DFT results

formula & space group & case & theory & result & observed \\
\hline
SrSi2 & P-3m1 & no spin & r2SCAN & incompressibility 60 GPa & SrSi2 (SrSi2 type, P4332): bulk modulus = 50.3 GPa \\
TlB$_2$F$_7$ & Pa$\bar{3}$, no. 205 & - & r²SCAN0 & volume per atom 15.0 Å3/atom & - \\
Ni$_3$Ga$_7$ & Im$\bar{3}$m, no. 229 & - & PBE & incompressibility 101 GPa & - \\
chursinite (Hg$_3$AsO$_4$) & - & - & r²SCAN+rVV10 & magnetic moment 0.00 μB/atom & - \\
NH$_4$I$_7$ & R3m, no. 160 & - & HSE06 & theoretical minimum vertical gap between the valence and conduction bands 2.04 eV & - \\
Sc2BPS6 & P-3 & - & r²SCAN+rVV10 & layer exfoliation energy 16.2 meV/Å^2 & - \\
Mn$_7$Rh$_2$ & C2/m, no. 12 & - & r2SCAN & ΔH$_f$ -0.27 eV per atom & - \\
Zr$_6$Fe$_{14}$Co$_8$Be & Fm$\bar{3}$m, no. 225 & - & a learned potential, on a structure that the potential relaxed and DFT didn't & V$_{MLIP}$ (MLIP-relaxed geometry, not DFT-relaxed) 13.31 Å3/atom; MLFF formation energy E$_{form}$ of the MLFF-optimised structure without DFT re-optimisation -0.178 eV per atom; ML-potential decomposition energy (negative if stable, structure relaxed by the potential and not by DFT) 34 meV atom⁻¹ & - \\
Lu$_4$O$_4$TeSe & Cmmm, no. 65 & - & rev-vdW-DF2 & magnetic moment 0.00 μB/atom & - \\
YbBrF & P4/nmm, no. 129 & - & r2SCAN & ΔH$_f$ -3.15 eV per atom & - \\
Al$_2$CrMoO$_6$ & R3, no. 146 & - & HSE06 & maximum local magnetic moment 2.32 μB; magnetization 0.00 T & - \\
NbNi$_5$Te$_2$ & I4/mmm, no. 139 & compare: mixture & RPBE & V$_0$ (RPBE) 22.42 Å3/atom; RPBE enthalpy of formation ΔH$_f$ at 0 K -0.239 eV per atom & - \\